Computed values

Compound, Space group, System, Method, Remark, Result
reaction of Ti(OH)I3 with H2O to form Ti(OH)2I2 and HI in the gas phase, -, -, ωB97M-V//ωB97X-D3(BJ), -, Eckart tunneling factor at the highest transition state (100 °C) 1.8; Eckart tunneling factor at the highest transition state (200 °C) 1.4; Eckart tunneling factor at the highest transition state (300 °C) 1.3; Eckart tunneling factor at the highest transition state (400 °C) 1.2
Zr-N bond-breaking reaction in wet etching of an oxidized zirconium nitride surface (modeled as the cluster Zr(OH)3-NHZr(OH)3) by aqueous OH⁻, -, "reactants plus 3 explicit H2O, etchant conc. 1 M, hydrolysis route", r²SCAN-D4/SMD//B3LYP-D4, "this method missed its lab check; includes the metal's uptake of water; the metal may hold too few waters; forms with a further bridge, which can be much lower, were left out", "Gibbs energy of the reactant complex relative to the separated reactants (25 °C) -172.1 kJ/mol; Gibbs energy of the transition state relative to the separated reactants (Zr-N breaks, 25 °C) -122.3 kJ/mol; Gibbs energy of the product complex relative to the separated reactants (25 °C) -210.3 kJ/mol"
first intermediate in the aqueous cleavage of the Sn-O bond of SnF3-OSi(OH)3 (a cluster model of a silicate of Sn) by H2O2 (keeping its O-O bond), -, "3 further explicit waters, etchant at 1 mol/L, a path on which the metal first binds the new group; at this point: with the bond whole and a new group other than water on the metal", B3LYP-D4/C-PCM, -, Sn-O distance (bond to the leaving group) 1.995 Å
cubic In2O3 (space group Ia-3) in which Hf replaces 1.56% of the In atoms (4.8×10²⁰ cm⁻³), -, "periodically repeated neutral dopants, site with 6 O neighbors and point symmetry 2, r2SCAN lattice constants of the pristine host, no SOC", TASK on r²SCAN geometries, "the same calculation in HSE06 missed its lab check; another form is close in energy, and other methods may prefer it", rise of the absorption edge (undoped host with as many electrons in rigid bands) 0.768 eV; optical effective mass (undoped host with as many electrons in rigid bands) 0.345 m_e; unscreened plasma energy (undoped host with as many electrons in rigid bands) 1.38 eV
RuAl, "Pm-3m, #221", "vacancy-mediated palladium diffusion, from substitutional Pd on the Al sublattice plus an Al vacancy, the most stable pair having Pd on an Ru site", optB86b-vdW on r²SCAN geometries, "the same calculation in r2SCAN missed its lab check; a structure wasn't relaxed in its final electronic state; a lower, disordered structure isn't counted; an upper bound; the vacancy wasn't relaxed in its final electronic state", activation energy of diffusion at a fixed vacancy concentration 2.76 eV
gaseous Ni(MeCp), -, name: (methylcyclopentadienyl)nickel, G0W0@ωB97X-D3(BJ)//ωB97X-D3(BJ), not checked against measurements, "binding energy of occupied level 1 (counted from the highest, with levels of like energy grouped) 6.6 eV; binding energy of occupied level 2 (counted from the highest, with levels of like energy grouped) 7.0 eV; binding energy of occupied level 3 (counted from the highest, with levels of like energy grouped) 7.3 eV; binding energy of occupied level 4 (counted from the highest, with levels of like energy grouped) 7.5 eV; binding energy of occupied level 5 (counted from the highest, with levels of like energy grouped) 7.8 eV; binding energy of occupied level 6 (counted from the highest, with levels of like energy grouped) 8.3 eV"
"bare θ-TaN(0001), ending in Ta", -, "Mo atom (in C6MoO6; bonded to 6 C, and to 2 Ta of the surface) of reacted Mo(CO)6 (split into C5MoO5 (on Ta) and CO (on Ta)), areal coverage of 1.12 per square nanometer", r²SCAN ΔSCF on r²SCAN+rVV10 geometries, "not checked against measurements; the surface is metastable, as it has a lower form; other products may be lower; less sure for a transition metal in a compound", "core-level Mo 3d5/2 binding-energy shift (relative to Mo bonded to 6 C in gaseous hexacarbonylmolybdenum, after adding the adsorbate-free surface's work function) -1.71 eV; initial-state part of the Mo 3d5/2 shift (relative to Mo bonded to 6 C in gaseous hexacarbonylmolybdenum, after adding the adsorbate-free surface's work function) 0.94 eV; final-state (screening) part of the Mo 3d5/2 shift (relative to Mo bonded to 6 C in gaseous hexacarbonylmolybdenum, after adding the adsorbate-free surface's work function) -2.65 eV"
monoclinic HfO2, "P21/c, #14", "tin-for-hafnium substitution complexed with nitrogen in an interstitial position, charge 0, spin 1/2, about C1 symmetry, nucleus: O with 1 N at 1.32 Å and 2 Hf at 2.15 to 2.48 Å, part of the defect, 1.32 Å from the atom with the most spin", DD-PBE0 on HSE06 geometries, -, isotropic ¹⁷O hyperfine coupling a -33.4 MHz; axial ¹⁷O hyperfine coupling b (A∥ = a + 2b) -64.5 MHz; quadrupole coupling eQVzz/h of ¹⁷O -9.87 MHz; net spin on the atom (in its Voronoi cell) 0.361 electrons
a-Ga-Zn-O (cation ratio Ga:Zn = 1:1), -, "11 O atoms (those within 4 Å of the defect) at an O vacancy holding one H (charge -1; as H on metal; the missing O was bonded to 2 Ga and 2 Zn; nearest metals Ga at 1.7 Å, Zn at 2.1 Å, Ga at 2.3 Å, Zn at 2.4 Å and Zn at 2.8 Å)", r²SCAN, "not checked against measurements; a learned potential made the glass; it may ionize in a larger cell; metals trap two of the electrons; without the cell's charged background, about 0.2 eV higher per unit of positive charge", mean initial-state O 1s binding-energy shift (relative to the same atoms without the defect) -0.09 eV
CH3OH* + F* → CH3O* + HF* on Rh(111) predosed to 9.9 F per nm², -, lateral cell area: 1.01 nm², harmonic transition-state theory on rev-vdW-DF2, this method missed its lab check on clean surfaces' barriers, "log10 of the forward rate constant in s⁻¹ (200 °C, per site at unit coverages) 6.1; log10 of the forward rate constant in s⁻¹ (300 °C, per site at unit coverages) 7.4; log10 of the forward rate constant in s⁻¹ (400 °C, per site at unit coverages) 8.4"
ScF3 (100) facet at its site of sixfold coordination, -, "reaction Sc* + 3 F* + 2 pyridine(g) → Sc vacancy + ScF3(py)2(g) (py = pyridine) at a top Sc atom (originally bonded to 6 F), A = 1.62 nm² per surface cell", r²SCAN+rVV10, not checked against measurements; includes a rearrangement of the surface; the vacancy's form may be peculiar to r2SCAN+rVV10, overall reaction energy per atom removed 1.85 eV
V_O + S near the interface of a-HfO2 on a-InGaZnO4, -, "a-HfO2 side of interface 1, d = 5.7 Å", HISS, one site in one model; shallow levels aren't counted; the passivant doesn't stay bonded at the defect; includes a wider rearrangement of the stack; a more oxidized form may be more stable, stable charge across the gap of amorphous InGaZnO4 6 e
gas-phase ligand exchange W((CH3)3CN)2(N(CH3)2)2 + AlH3 → WH((CH3)3CN)2(N(CH3)2) + AlH2(N(CH3)2), -, -, r²SCAN-D4//ωB97X-D3(BJ) (ωB97X-V for some structures), not checked against measurements, "transition-state enthalpy at 298 K (relative to the separated reactants, singlet path, step 2 of 2) -103.6 kJ/mol"
wurtzite AlN, "P63mc, #186", "arsenic-for-nitrogen substitution, spin magnetic moments of 1 and 2 μB in charge states +3 and +2, respectively", HISS, the spin is unsure, mass-weighted displacement ΔQ between the charge states (+3/+2) 6.33 amu^½ Å; largest displacement of an atom between the charge states (+3/+2) 0.68 Å
aqueous cleavage of the Si-Si bond of SiH(NH2)2-SiH3 (a cluster model of silicon-rich nitride) by water, -, "3 additional explicit water molecules, pure water, associative mechanism", ωB97M-V/C-PCM//B3LYP-D4, this method missed its lab check, "Gibbs energy of the reactant complex relative to the separated reactants (25 °C) 22.3 kJ/mol; Gibbs energy of the first transition state relative to the separated reactants (Si-O forms and 2 H transfers, 25 °C) 79.0 kJ/mol; Gibbs energy of the first intermediate relative to the separated reactants (adduct, 25 °C) 0.3 kJ/mol; Gibbs energy of the second transition state relative to the separated reactants (H transfer, 25 °C) 30.9 kJ/mol; Gibbs energy of the second intermediate relative to the separated reactants (adduct, 25 °C) 8.6 kJ/mol; Gibbs energy of the third transition state relative to the separated reactants (Si-O forms, 25 °C) 43.1 kJ/mol"
pristine Ta(110), -, "C atom (bonded to H and 2 C, and to 2 Ta of the surface; one of 5 alike) of intact adsorbed aniline, areal coverage of 0.81 per square nanometer", RPBE ΔSCF on r²SCAN+rVV10 geometries, "its lab check passed, but had no case like this", "core-level C 1s binding energy (from the Fermi level, calibrated to one measured line) 285.15 eV"
bare Pt(111), -, "reaction F* + SiF3* → SiF4 (ligand's removal by a reducing agent's fragment; following SiF4 → SiF3* + F*; the grafted Si is bonded to one Pt of the surface), 1.07 nm² cell", rev-vdW-DF2//r²SCAN+rVV10, not checked against measurements; its electronic state is in doubt, activation barrier 0.11 eV; reverse barrier (from the adsorbed products) 0.10 eV
reactant complex of the gas-phase ligand exchange AlH(CH3CH(CH3)O)(CH3) + BH3 → AlH2(CH3CH(CH3)O) + BH2CH3, -, spin-zero state, PW6B95-D3(BJ)//ωB97X-D3(BJ), not checked against measurements, enthalpy at 298 K relative to the separated reactants -173.1 kJ/mol
Cu, Fm-3m, "ordered alloy with Rh on 1 of 16 Cu sites, neutral Cu15Rh cell of symmetry Im-3m", r²SCAN, good to about 1 Å³, volume change per Rh atom (from the pure host) 2.9 Å³
joint attack of HF and H3O⁺ on SiF3-OTi(OH)3 (a cluster representing titanium silicate) that breaks the Si–O bond in water, -, "microsolvated by 3 additional H2O, c(preassociated etchant) = 1 mol/L, associative path", PBE0-D3(BJ)/SMD//B3LYP-D4, "this method missed its lab check; includes the metal's uptake of water; the metal may hold too few waters; forms with a further bridge, which can be much lower, were left out", "Gibbs energy of the reactant complex relative to the separated reactants (25 °C) 8.9 kJ/mol; Gibbs energy of the first transition state relative to the separated reactants (Si-F forms and 2 H transfers, 25 °C) 18.2 kJ/mol; Gibbs energy of the first intermediate relative to the separated reactants (adduct, 25 °C) -15.0 kJ/mol; Gibbs energy of the second transition state relative to the separated reactants (Si-O forms, 25 °C) 9.1 kJ/mol; Gibbs energy of the second intermediate relative to the separated reactants (adduct, 25 °C) -8.7 kJ/mol; Gibbs energy of the third transition state relative to the separated reactants (Si-O breaks and H transfer, 25 °C) 26.7 kJ/mol"
initially clean Mo(110) surface with H at a coverage of 3.6 × 10¹⁴ cm⁻², -, "recoil ejection of MoH from the surface, kick along the outward normal to the group MoH as a whole with ligands that it shared with its neighbours, which has 10 Mo-Mo and 2 H-Mo bonds to the surface and whose Mo lies 1.07 Å below the highest atom, 0.84 nm² cell at 0 K", r²SCAN+rVV10 on r²SCAN geometries, the same calculation in r2SCAN missed its lab check on differences between elements' cohesive energies, frozen-atom removal energy (to take neutral MoH far away with every atom frozen) 9.03 eV
elementary step IrH(PF3)4* → Ir(PF3)4* + H* on N-covered Ir(111) with 3.7 preadsorbed N atoms per nm², -, lateral cell area: 1.61 nm², harmonic transition-state theory on rev-vdW-DF2, "this method missed its lab check on clean surfaces' barriers; an adsorbed state may be short-lived; the barrier may be too low, as DFT didn't follow the whole path", "log10 of the forward rate constant in s⁻¹ (200 °C) 7.1; log10 of the forward rate constant in s⁻¹ (300 °C) 8.0; log10 of the forward rate constant in s⁻¹ (400 °C) 8.6; log10 of the backward rate constant in s⁻¹ (300 °C, per site at unit coverages) 4.3"
cubic Y2O3, -, "silicon-for-yttrium substitution complexed with a zirconium-for-yttrium substitution, charge 0, C1 symmetry, local vibrational mode: the 2nd highest of 3, mainly a stretch of O-Si", r²SCAN, "its lab check passed, but had no case like this", harmonic wavenumber 754 cm-1; harmonic wavenumber (³⁰Si in place of ²⁸Si at the defect's Si) 746 cm-1; harmonic wavenumber (¹⁸O in place of ¹⁶O at an O 1.70 Å from the defect's Si) 733 cm-1
first transition state for Al–N bond cleavage in Al(OH)2(H2O)-NHAl(OH)2(H2O) (AlN cluster model) by H3PO4 in water, -, "3 further explicit waters, etchant at 1 mol/L, a path on which the metal first binds the new group; at this point: Al-O forms", B3LYP-D4/C-PCM, -, magnitude of the imaginary frequency 97 cm-1